Relaxed structures from a DFT study of a Ge vacancy near the interface of SiO2 on Si0.5Ge0.5(001) strained to Si

They can include metastable forms and reference structures, such as a clean host or a free molecule. Learned potentials proposed many of the starting structures, and made any amorphous part.

A periodic cell (Ge87H12O138Si178, charge -3, net moment 1 μB), relaxed in HSE06:
415
Lattice="10.8886 10.8886 0 -10.8886 10.8886 0 0.5626 0.159 30.5215" pbc="T T T"
O -8.029 8.157 0.153
O 2.858 8.155 0.152
O -2.521 2.665 0.276
O -2.52 13.55 0.275
Si 1.696 7.074 0.614
Si -6.484 15.037 0.648
Si 4.409 15.045 0.648
Si 1.696 17.965 0.615
Si -6.955 9.311 0.655
Si 3.936 9.308 0.65
Si -9.563 12.106 0.73
Si 1.326 12.104 0.721
Si -3.383 7.337 0.801
Si -1.747 9.101 0.769
Si -3.607 12.419 0.789
Si 7.283 12.421 0.79
Si -3.38 18.227 0.794
Si -1.742 19.994 0.769
Si -1.45 3.774 0.872
Si -1.448 14.661 0.864
Si 2.814 5.396 1.893
Si 2.817 16.29 1.894
Si -2.576 5.485 2.041
Ge -5.271 8.217 1.97
Ge 0.131 8.217 1.987
Ge 5.62 8.214 1.964
Si -8.083 10.858 2.039
Si 2.808 10.859 2.03
Si -2.575 16.373 2.03
Ge 0.133 19.107 1.989
Si -2.605 10.813 2.142
Si 8.285 10.815 2.143
Ge -5.181 13.668 2.066
Ge 5.71 13.672 2.065
Ge 0.108 2.616 2.19
Ge 0.113 13.507 2.182
Ge -6.691 6.771 3.349
Ge 4.208 6.761 3.34
Si 1.541 4.069 3.405
Si 1.487 9.536 3.449
Ge -6.68 12.269 3.392
Ge 4.209 12.271 3.383
Si 1.541 14.963 3.399
Si -3.878 4.144 3.497
Ge -1.171 6.781 3.468
Si -9.406 9.538 3.458
Si -4.01 9.547 3.504
Si 6.88 9.544 3.498
Si -3.881 15.036 3.488
Ge -1.181 17.676 3.461
Ge -1.267 12.154 3.58
Ge 9.62 12.151 3.59
Si -8.037 8.167 4.793
Si -2.586 8.188 4.822
Si 2.869 8.17 4.771
Si 2.877 13.649 4.813
Si -8.007 13.65 4.823
Si -2.597 19.072 4.825
Si -2.578 2.755 4.889
Ge 0.194 5.384 4.88
Ge 0.148 10.804 4.943
Ge -5.354 10.894 4.897
Ge 5.533 10.893 4.883
Si -2.576 13.649 4.875
Ge -5.325 16.321 4.859
Ge 0.181 16.272 4.861
Ge 5.554 16.319 4.855
Ge 0.139 21.683 4.959
Si -6.746 9.514 6.242
Si 4.155 9.509 6.226
Si -1.216 4.056 6.277
Ge -3.916 6.814 6.25
Ge 1.598 6.792 6.258
Si -1.273 9.483 6.291
Ge -9.345 12.257 6.252
Ge -3.93 12.284 6.281
Ge 1.544 12.262 6.25
Ge 6.961 12.261 6.282
Si -6.694 14.974 6.259
Si -1.23 14.96 6.261
Si 4.18 14.978 6.255
Ge -3.919 17.706 6.266
Ge 1.531 17.699 6.265
Si -1.293 20.367 6.302
Si -2.574 5.401 7.641
Si 2.849 10.85 7.644
Si -2.58 16.276 7.647
Ge 0.161 2.732 7.701
Si 2.928 5.436 7.706
Ge -5.326 8.208 7.651
Ge 0.163 8.166 7.654
Ge 5.55 8.217 7.659
Si -8.06 10.844 7.668
Si 8.271 10.835 7.692
Si -2.59 10.863 7.667
Ge 0.141 13.628 7.675
Ge -5.299 13.679 7.69
Ge 5.571 13.659 7.665
Si 2.85 16.303 7.673
Ge 0.069 19.02 7.707
Ge -1.224 6.765 9.047
Ge -6.712 12.258 9.03
Ge 4.173 12.257 9.037
Si 1.58 4.073 9.065
Si -3.942 9.543 9.06
Si 1.546 9.504 9.063
Si 6.951 9.495 9.105
Ge -1.259 12.242 9.095
Ge 9.628 12.217 9.09
Si -3.931 15.027 9.1
Si 1.503 14.981 9.077
Si 6.986 14.972 9.062
Ge -1.393 17.699 9.145
Ge 4.183 17.7 9.082
Si 1.469 20.399 9.056
Ge 4.323 6.752 9.16
Si -2.586 8.169 10.401
Ge 5.534 10.877 10.45
Ge 0.183 5.39 10.461
Si 2.925 8.212 10.465
Ge 0.162 10.837 10.468
Ge -5.332 10.898 10.456
Si 2.856 13.639 10.451
Si 8.295 13.634 10.488
Si -7.939 13.681 10.485
Si -2.591 13.668 10.477
Ge 0.065 16.269 10.467
Ge 5.603 16.302 10.47
Si 2.811 19.088 10.471
Ge 0.065 21.657 10.515
Si 7.889 7.925 10.609
Ge -4.856 16.615 10.68
Ge 1.599 6.779 11.848
Si 9.423 9.353 11.777
Si -1.275 9.484 11.808
Si -6.742 9.577 11.838
Ge -9.325 12.232 11.819
Si -6.501 15.084 11.791
Si -1.214 4.071 11.864
Ge -3.882 6.809 11.866
Si 4.262 9.511 11.918
Ge 1.565 12.235 11.871
Ge -3.973 12.305 11.884
Ge 6.909 12.266 11.882
Si -1.331 15.018 11.944
Si 4.205 14.963 11.858
Ge 1.48 17.659 11.857
Ge 5.96 8.06 12.879
Si -2.833 16.474 13.08
Ge 0.203 2.729 13.234
Si 3.021 5.427 13.231
Ge 0.101 8.119 13.191
Ge -5.323 8.246 13.177
Si -2.652 10.807 13.164
Si 8.208 10.772 13.193
Ge 0.143 13.636 13.223
Si 2.886 16.296 13.247
Ge -0.025 18.986 13.212
Si -2.536 5.411 13.273
Si -8.044 10.881 13.314
Si 2.901 10.863 13.301
Ge -5.323 13.723 13.372
Ge 5.544 13.676 13.36
Ge 4.429 6.943 14.478
Si 1.494 9.441 14.546
Ge -1.265 12.135 14.499
Ge 9.622 12.135 14.465
Si 1.418 20.319 14.516
Si 1.648 4.084 14.585
Si -3.978 9.537 14.636
Si 6.838 9.492 14.614
Si 1.564 14.951 14.636
Ge 4.245 17.743 14.604
Ge -1.231 6.784 14.729
Si 7.017 15.029 14.709
Si -3.794 15.059 14.681
Ge -1.382 17.589 14.683
Ge -6.721 12.29 14.79
Ge 4.159 12.278 14.822
Si 0.069 10.712 15.845
Si 10.926 10.714 15.845
Si 2.89 8.147 15.895
Si -2.515 13.546 15.943
Si 8.374 13.536 15.922
Si 2.773 19.06 15.944
Ge 0.282 5.379 16.019
Si -2.629 8.234 16.047
Si 8.231 8.236 16.037
Ge 0.2 16.288 16.036
Ge -5.074 5.714 16.086
Ge 5.838 5.712 16.053
Ge -5.266 10.889 16.148
Si 3.024 2.999 16.188
Ge 5.618 10.869 16.156
Si 3.004 13.884 16.198
O -9.813 11.731 16.603
O 1.088 11.75 16.598
Si -0.8 3.616 17.169
Si -0.802 14.495 17.21
Si 4.251 4.619 17.298
Si 1.868 6.581 17.318
Si -6.906 9.595 17.326
Si 3.98 9.593 17.348
Si 9.407 9.735 17.321
Si -1.454 9.751 17.327
Si 4.225 15.494 17.323
Si 1.809 17.449 17.348
Si 7.313 12.046 17.381
Si -3.559 12.056 17.391
Si 0.801 2.012 17.683
O 2.291 2.661 17.675
Ge -3.94 7.178 17.749
Ge 6.933 7.173 17.748
Si 0.806 12.9 17.699
O 2.301 13.543 17.701
O 3.079 5.628 17.881
O -2.471 10.923 17.893
O 8.418 10.935 17.89
O 3.064 16.527 17.879
H -7.798 10.547 18.043
H 3.046 10.515 18.051
H -1.221 4.033 18.52
O 1.119 7.214 18.63
O -5.852 14.866 18.583
H -1.225 14.883 18.569
O 5.025 14.874 18.607
O -0.897 8.949 18.654
O -4.069 12.894 18.706
O 6.826 12.911 18.689
O 1.103 18.082 18.679
O -0.897 19.843 18.654
Si -5.547 8.547 18.861
Si 5.342 8.541 18.876
O 0.329 1.284 19.054
O 0.34 12.137 19.055
Si -4.558 14.296 19.342
Si 6.333 14.299 19.344
O -3.33 4.48 19.414
Si -0.228 7.665 19.38
O -3.331 15.361 19.425
Si -0.254 18.556 19.397
O -1.27 6.413 19.456
O -1.291 17.304 19.471
Si -2.855 6.03 19.627
Si -2.878 16.922 19.626
O -4.951 9.84 19.715
O 5.942 9.833 19.735
O -6.115 7.532 20.037
O 4.763 7.536 20.058
Si 0.032 1.266 20.625
Si 0.049 12.141 20.628
O -5.053 14.008 20.845
O 5.856 14 20.849
O 0.202 8.144 20.871
O 0.173 19.041 20.888
O -1.537 12.079 21.009
O 9.334 12.088 21.003
O 0.656 2.616 21.226
O -3.112 6.322 21.228
Si -5.235 10.408 21.201
Si 5.645 10.409 21.213
O -10.192 10.795 21.226
O 0.715 10.786 21.236
O 0.678 13.497 21.211
O -3.136 17.213 21.23
O -6.224 11.678 21.271
O 4.657 11.684 21.273
O -7.633 13.845 21.517
O 3.272 13.868 21.512
Si -6.294 7.679 21.636
Si 4.586 7.686 21.655
Si -6.164 13.235 21.706
Si 4.733 13.239 21.707
Si 0.061 9.43 21.831
O -3.835 10.889 21.825
O 7.04 10.903 21.844
Si 0.044 20.334 21.837
O 1.613 4.97 21.929
O 1.611 15.861 21.927
O 3.068 7.272 22.028
O -5.94 9.21 22.048
O 3.075 18.158 22.006
Si 1.794 3.35 22.086
O 4.936 9.219 22.065
O -1.524 9.691 22.074
O 9.351 9.71 22.091
Si -2.278 11.12 22.092
Si 8.597 11.139 22.097
Si 1.804 14.241 22.077
O -5.323 6.702 22.475
O 5.556 6.713 22.501
Si -3.832 6.121 22.663
Si -3.842 17.013 22.668
Si 2.352 6.08 22.841
Si 2.353 16.975 22.829
O -3.886 4.567 23.138
O -3.894 15.456 23.139
O 0.776 9.149 23.244
O -5.66 13.418 23.238
O 5.234 13.422 23.24
O 0.768 20.059 23.248
O 1.556 2.837 23.597
O 3.489 5.251 23.64
O -2.129 11.778 23.555
O 8.754 11.811 23.553
O 1.566 13.72 23.585
O 3.489 16.152 23.634
O 1.354 6.7 23.943
O -3.119 6.957 23.859
O 1.358 17.607 23.927
O -3.117 17.843 23.862
Si -4.669 14.383 24.077
Si 6.221 14.389 24.081
H 2.007 3.261 24.33
H 2.008 14.148 24.322
Si 0.685 8.08 24.442
Si 0.685 18.981 24.437
O -0.836 7.769 24.805
O -0.833 18.657 24.806
O -3.653 13.438 24.9
O 7.229 13.447 24.918
Si -2.775 12.085 24.99
Si 8.11 12.094 24.994
Si 3.946 5.108 25.168
Si -2.278 7.226 25.212
O -5.54 15.211 25.164
O 5.348 15.224 25.159
Si 3.942 16.003 25.162
Si -2.275 18.115 25.213
O 7.203 10.816 25.45
O -3.687 10.815 25.456
O 1.415 8.671 25.737
O 1.418 19.566 25.733
O 2.763 4.219 25.84
O 4.097 6.56 25.839
O 2.761 15.107 25.828
O 4.087 17.451 25.841
O -2.133 5.827 26.03
O -1.543 12.347 26.002
O 9.343 12.346 26.008
O -2.132 16.718 26.034
O -2.933 8.369 26.164
O 7.959 8.373 26.164
O -5.442 8.835 26.231
O 5.449 8.835 26.235
Si -3.998 9.559 26.439
Si 6.893 9.563 26.437
H -8.023 10.626 26.422
H 2.863 10.621 26.424
O 0.791 2.677 26.678
O 0.793 13.563 26.676
Si -6.327 7.659 26.931
Si 4.566 7.657 26.931
Si -8.725 9.447 26.939
Si 2.163 9.441 26.942
Si -0.709 2.232 27.143
Si 2.063 3.559 27.137
Si -0.707 13.119 27.141
Si 2.062 14.451 27.13
O -1.498 3.614 27.482
Si -1.882 5.195 27.5
O -7.635 8.387 27.547
O 3.255 8.381 27.546
O -1.494 14.503 27.481
Si -1.882 16.082 27.502
O -7.723 13.509 27.843
O 3.167 13.519 27.84
O -3.97 10.17 27.944
O 6.923 10.179 27.939
O -5.555 15.047 27.929
O 5.34 15.049 27.93
O -5.457 6.84 28.033
O 5.434 6.838 28.035
O 1.08 9.923 28.044
O 1.08 20.819 28.04
O 1.645 4.75 28.126
O 1.642 15.649 28.112
O -0.66 6.029 28.19
O -0.665 16.919 28.197
O -3.25 5.372 28.333
O -5.476 12.35 28.283
O 5.409 12.353 28.288
O -3.252 16.25 28.334
O -0.529 12.051 28.35
O 10.36 12.056 28.355
Si -6.282 13.724 28.538
Si 4.607 13.73 28.54
Si -4.834 16.342 28.613
Si 6.057 16.347 28.612
Si -4.713 11.12 29.028
Si 6.175 11.122 29.027
Si 0.603 5.525 29.084
Si 0.14 10.75 29.073
Si 11.032 10.755 29.074
Si 0.604 16.413 29.081
O -0.965 9.745 29.707
O 9.929 9.75 29.708
O 1.431 6.708 29.801
O -5.78 10.219 29.845
O 5.11 10.214 29.838
O 1.433 17.593 29.804
H -3.11 7.252 29.892
H -3.106 18.148 29.883
O -3.622 11.797 29.993
O 7.264 11.799 29.996
O 0.004 4.481 30.142
O -6.455 14.05 30.11
O 4.43 14.06 30.111
O 0.012 15.359 30.133
O -5.103 16.27 30.211
O 5.788 16.276 30.209
H 2.501 2.278 30.279
H 2.499 13.155 30.261
O -9.895 11.226 30.352
O 0.985 11.223 30.355

A periodic cell (Ge87H12O138Si178, charge -4), relaxed in HSE06:
415
Lattice="10.8886 10.8886 0 -10.8886 10.8886 0 0.5626 0.159 30.5215" pbc="T T T"
O -8.025 8.153 0.149
O 2.861 8.154 0.149
O -2.519 2.662 0.277
O -2.517 13.549 0.273
Si 1.702 7.072 0.622
Si 1.7 17.963 0.619
Si -6.951 9.308 0.656
Si 3.939 9.305 0.658
Si -9.558 12.105 0.729
Si 1.332 12.105 0.731
Si -6.48 15.039 0.656
Si 4.412 15.042 0.651
Si -3.375 7.339 0.801
Si -1.738 9.103 0.776
Si -3.605 12.421 0.794
Si 7.285 12.419 0.796
Si -3.38 18.224 0.801
Si -1.742 19.989 0.775
Si -1.447 3.771 0.873
Si -1.449 14.661 0.871
Si 2.821 5.399 1.902
Si 2.82 16.285 1.896
Si -2.57 5.486 2.039
Ge -5.262 8.219 1.97
Ge 0.139 8.218 1.994
Ge 5.62 8.21 1.973
Si -8.075 10.86 2.036
Si 2.81 10.855 2.038
Si -2.575 16.37 2.038
Ge 0.135 19.103 1.991
Si -2.599 10.816 2.146
Si 8.285 10.811 2.148
Ge -5.176 13.67 2.072
Ge 5.708 13.666 2.07
Ge 0.117 2.62 2.188
Ge 0.112 13.505 2.188
Ge -6.679 6.767 3.342
Si 1.548 4.069 3.411
Ge 4.216 6.756 3.357
Ge -6.679 12.271 3.395
Ge 4.214 12.258 3.396
Si 1.541 14.961 3.405
Si -3.875 4.142 3.492
Ge -1.166 6.781 3.471
Si -9.4 9.537 3.453
Si 1.496 9.531 3.462
Si 6.884 9.538 3.508
Si -4.008 9.553 3.508
Si -3.882 15.038 3.502
Ge -1.178 17.673 3.467
Ge -1.268 12.159 3.593
Ge 9.628 12.151 3.584
Si -8.016 8.171 4.78
Si -2.58 8.193 4.822
Si 2.875 8.165 4.79
Si 2.876 13.64 4.817
Si -7.992 13.661 4.831
Si -2.602 19.056 4.836
Si -2.573 2.755 4.882
Ge 0.206 5.392 4.884
Ge 0.151 10.802 4.947
Ge -5.34 10.912 4.903
Ge 5.528 10.867 4.903
Si -2.577 13.651 4.891
Ge -5.323 16.316 4.885
Ge 0.171 16.259 4.872
Ge 5.562 16.316 4.855
Ge 0.15 21.688 4.954
Ge -3.91 6.817 6.248
Si -6.735 9.525 6.234
Ge -9.337 12.264 6.249
Ge 1.56 17.689 6.235
Si -1.212 4.058 6.268
Ge 1.618 6.776 6.279
Si -1.275 9.488 6.298
Si 4.18 9.466 6.268
Ge -3.951 12.319 6.311
Ge 1.546 12.255 6.263
Ge 6.968 12.254 6.269
Si -6.696 14.975 6.293
Si -1.259 14.976 6.293
Si 4.191 14.966 6.251
Ge -3.914 17.7 6.299
Si -1.282 20.364 6.286
Si -2.569 5.401 7.636
Ge -5.316 8.22 7.645
Ge 0.165 8.163 7.646
Si 2.848 10.824 7.645
Ge 0.168 2.745 7.694
Ge 5.485 8.094 7.739
Si 8.279 10.832 7.679
Si -8.028 10.869 7.664
Si -2.592 10.883 7.661
Ge 0.128 13.625 7.673
Ge 5.578 13.643 7.664
Si -2.669 16.215 7.716
Si 2.868 16.3 7.663
Ge 0.127 19.034 7.662
Si 2.976 5.474 7.751
Ge -5.24 13.771 7.754
Si 1.599 4.075 9.05
Ge -1.221 6.764 9.046
Si 6.94 9.473 9.048
Ge 4.186 12.224 9.032
Ge -6.705 12.316 9.022
Ge -1.297 17.65 9.036
Si 1.503 20.413 9.036
Si 1.549 9.48 9.074
Si -3.942 9.562 9.059
Ge 9.637 12.221 9.072
Ge -1.301 12.282 9.111
Si 1.529 14.96 9.058
Si 6.992 14.966 9.053
Ge 4.198 17.703 9.07
Si -4.17 15.29 9.32
Ge 4.528 6.461 9.39
Ge 0.19 5.381 10.45
Si 2.945 8.11 10.385
Si -2.588 8.176 10.39
Ge 0.142 10.837 10.44
Ge 5.556 10.841 10.445
Ge -5.331 10.937 10.442
Si 2.875 13.62 10.442
Si -2.688 13.757 10.412
Ge 0.115 16.27 10.446
Si 2.971 2.843 10.513
Si 8.191 8.061 10.459
Si 8.303 13.63 10.479
Ge 5.613 16.301 10.46
Si 2.838 19.104 10.459
Ge 0.134 21.712 10.49
Ge -4.197 17.325 11.541
Si 4.499 4.359 11.571
Ge 1.601 6.769 11.844
Si 9.548 9.432 11.768
Si -1.282 9.492 11.802
Si 4.167 9.509 11.843
Si -6.725 9.6 11.829
Ge 1.558 12.22 11.847
Ge -9.289 12.264 11.804
Si 4.217 14.955 11.845
Ge 1.52 17.66 11.84
Si -1.21 4.068 11.857
Ge -3.876 6.811 11.859
Ge 6.911 12.259 11.867
Ge -3.978 12.353 11.875
Si -1.28 14.966 11.869
Si 3.018 5.328 13.148
Ge 5.661 8.131 13.066
Si -2.668 10.825 13.14
Ge 0.199 2.715 13.229
Ge 0.087 8.107 13.173
Ge -5.318 8.254 13.166
Si 8.227 10.77 13.164
Ge 0.159 13.62 13.212
Si 2.909 16.294 13.238
Si -2.635 16.364 13.188
Ge 0.041 19.008 13.196
Si -2.534 5.408 13.266
Si -8.025 10.906 13.309
Si 2.881 10.86 13.294
Ge -5.415 13.796 13.267
Ge 5.549 13.667 13.352
Ge 4.264 6.853 14.547
Si 1.465 9.439 14.535
Ge -1.276 12.14 14.484
Ge 9.618 12.127 14.465
Si 1.456 20.338 14.519
Si 1.637 4.073 14.581
Si -3.976 9.548 14.627
Si 6.876 9.485 14.6
Si 1.58 14.945 14.615
Ge 4.257 17.748 14.598
Ge -1.238 6.785 14.73
Si -3.871 15.032 14.664
Si 7.019 15.025 14.701
Ge -1.295 17.643 14.706
Ge -6.703 12.326 14.775
Ge 4.157 12.269 14.809
Si 0.052 10.718 15.834
Si 0.043 21.599 15.839
Si 2.817 8.154 15.934
Si 8.371 13.532 15.919
Si -2.533 13.556 15.918
Si 2.79 19.062 15.949
Ge 0.271 5.371 16.017
Si -2.641 8.233 16.043
Si 8.236 8.225 16.042
Ge 0.233 16.277 16.034
Ge -5.073 5.707 16.081
Ge 5.808 5.704 16.055
Ge -5.27 10.899 16.132
Ge 5.627 10.857 16.133
Si 3.008 2.991 16.191
Si 3.004 13.879 16.192
O -9.823 11.728 16.613
O 1.076 11.744 16.599
Si -0.81 3.615 17.173
Si -0.818 14.5 17.187
Si 4.232 4.605 17.311
Si 1.837 6.568 17.345
Si -6.897 9.606 17.327
Si 3.985 9.59 17.335
Si -1.464 9.75 17.32
Si 9.411 9.736 17.315
Si 4.225 15.489 17.318
Si 7.312 12.043 17.373
Si -3.566 12.057 17.375
Si 1.824 17.452 17.35
Si 0.789 2.012 17.687
O 2.279 2.657 17.689
Ge -3.953 7.177 17.747
Ge 6.925 7.161 17.742
Si 0.791 12.904 17.687
O 2.284 13.549 17.691
O 3.07 5.631 17.891
O -2.47 10.934 17.885
O 8.417 10.932 17.885
O 3.072 16.525 17.886
H 3.084 10.541 18.045
H -7.798 10.55 18.043
H -1.242 4.02 18.525
H -1.235 14.897 18.547
O -0.902 8.948 18.649
O -5.871 14.864 18.605
O 5.016 14.861 18.605
O -0.901 19.836 18.648
O 1.101 7.187 18.671
O -4.073 12.898 18.692
O 6.816 12.899 18.685
O 1.101 18.075 18.679
Si -5.553 8.549 18.866
Si 5.343 8.541 18.868
O 0.313 1.279 19.056
O 0.323 12.154 19.051
Si -4.565 14.291 19.342
Si 6.325 14.288 19.341
O -3.343 4.473 19.417
Si -0.251 7.663 19.39
O -3.34 15.358 19.427
Si -0.257 18.551 19.393
O -1.294 6.413 19.466
O -1.296 17.3 19.47
Si -2.878 6.028 19.626
Si -2.883 16.918 19.625
O -4.951 9.835 19.729
O 5.94 9.832 19.732
O -6.123 7.535 20.047
O 4.765 7.534 20.051
Si 0.029 1.264 20.627
Si 0.036 12.149 20.623
O -5.044 13.988 20.849
O 5.849 13.987 20.848
O 0.171 8.149 20.883
O 0.167 19.039 20.885
O -1.549 12.089 21.009
O 9.332 12.09 21.013
O 0.662 2.612 21.225
O -3.135 6.318 21.229
Si -5.243 10.407 21.21
Si 5.643 10.405 21.211
O -10.196 10.793 21.227
O 0.699 10.791 21.228
O 0.67 13.499 21.213
O -3.137 17.209 21.231
O -6.239 11.673 21.28
O 4.649 11.674 21.278
O -7.628 13.854 21.518
O 3.265 13.859 21.517
Si -6.301 7.68 21.645
Si 4.586 7.68 21.648
Si -6.164 13.231 21.71
Si 4.727 13.23 21.709
Si 0.045 9.44 21.835
O -3.846 10.901 21.835
O 7.037 10.902 21.841
Si 0.04 20.33 21.836
O 1.607 4.97 21.928
O 1.608 15.86 21.925
O 3.065 7.272 22.019
O 3.067 18.161 22.014
Si 1.795 3.351 22.085
O -5.944 9.209 22.06
O 4.94 9.21 22.063
O -1.536 9.707 22.09
O 9.349 9.708 22.092
Si -2.289 11.137 22.098
Si 8.594 11.137 22.101
Si 1.798 14.24 22.079
O -5.336 6.701 22.488
O 5.551 6.703 22.494
Si -3.844 6.118 22.667
Si -3.846 17.008 22.668
Si 2.346 6.084 22.835
Si 2.346 16.974 22.832
O -3.896 4.562 23.14
O -3.897 15.452 23.141
O 0.772 9.163 23.243
O -5.663 13.416 23.243
O 5.229 13.415 23.242
O 0.769 20.054 23.244
O 1.559 2.837 23.596
O 3.48 5.258 23.639
O -2.139 11.806 23.555
O 8.747 11.806 23.558
O 1.557 13.724 23.589
O 3.48 16.148 23.636
O 1.345 6.709 23.932
O -3.125 6.952 23.861
O 1.348 17.601 23.929
O -3.127 17.84 23.864
Si -4.676 14.383 24.082
Si 6.214 14.383 24.083
H 2.001 3.267 24.331
H 1.995 14.154 24.327
Si 0.68 8.089 24.437
Si 0.679 18.979 24.436
O -0.843 7.78 24.794
O -0.843 18.663 24.794
O -3.666 13.442 24.917
O 7.223 13.443 24.92
Si -2.781 12.091 24.997
Si 8.107 12.092 25
Si 3.937 5.113 25.168
Si -2.279 7.227 25.211
O -5.548 15.218 25.162
O 5.34 15.219 25.159
Si 3.936 16.001 25.165
Si -2.281 18.115 25.212
O -3.687 10.812 25.451
O 7.199 10.814 25.455
O 1.412 8.672 25.733
O 1.408 19.561 25.734
O 2.754 4.221 25.835
O 4.088 6.564 25.838
O 2.754 15.109 25.831
O 4.086 17.453 25.836
O -2.122 5.83 26.027
O -1.546 12.349 26.005
O 9.342 12.348 26.008
O -2.126 16.719 26.031
O -2.936 8.368 26.164
O 7.955 8.371 26.165
O -5.444 8.835 26.232
O 5.446 8.835 26.236
Si -4 9.561 26.441
Si 6.89 9.561 26.444
H -8.029 10.621 26.414
H 2.862 10.62 26.415
O 0.791 2.674 26.681
O 0.792 13.561 26.679
Si -6.329 7.658 26.931
Si 4.562 7.658 26.934
Si -8.732 9.444 26.939
Si 2.159 9.444 26.939
Si -0.709 2.232 27.147
Si 2.062 3.559 27.139
Si -0.709 13.12 27.145
Si 2.062 14.448 27.135
O -1.497 3.617 27.479
Si -1.877 5.198 27.5
O -7.64 8.385 27.542
O 3.25 8.384 27.544
O -1.496 14.505 27.479
Si -1.879 16.085 27.503
O -7.717 13.513 27.836
O 3.171 13.516 27.835
O -3.967 10.176 27.941
O 6.922 10.176 27.944
O -5.549 15.047 27.927
O 5.343 15.046 27.924
O -5.461 6.836 28.029
O 5.43 6.836 28.033
O 1.075 9.931 28.034
O 1.075 20.82 28.036
O 1.645 4.753 28.123
O 1.643 15.644 28.117
O -0.656 6.031 28.189
O -0.659 16.919 28.193
O -3.25 5.376 28.323
O 5.411 12.349 28.284
O -5.476 12.35 28.285
O -3.252 16.259 28.327
O -0.533 12.052 28.353
O 10.356 12.054 28.355
Si -6.279 13.727 28.542
Si 4.611 13.727 28.539
Si -4.833 16.343 28.615
Si 6.057 16.344 28.611
Si -4.711 11.121 29.032
Si 6.175 11.121 29.034
Si 0.605 5.526 29.089
Si 0.143 10.753 29.077
Si 11.029 10.753 29.078
Si 0.605 16.413 29.088
O -0.957 9.747 29.71
O 9.928 9.747 29.709
O 1.435 6.706 29.805
O -5.777 10.213 29.84
O 5.109 10.214 29.842
O 1.437 17.592 29.803
H -3.101 7.259 29.89
H -3.104 18.147 29.89
O -3.619 11.798 29.994
O 7.266 11.802 29.995
O 0.001 4.475 30.133
O -6.456 14.057 30.109
O 4.436 14.06 30.106
O 0.007 15.359 30.133
O -5.099 16.27 30.21
O 5.793 16.272 30.206
H 2.503 2.269 30.27
O -9.894 11.226 30.35
O 0.999 11.229 30.345
H 2.509 13.161 30.277
